Calculated properties

r2SCAN+rVV10 gives a film of PtTe2 (0001) on hexagonal GaN (10-10) (remark: this method failed a lab check: work of separation) a work of separation (WoS) of 0.572 J/m2.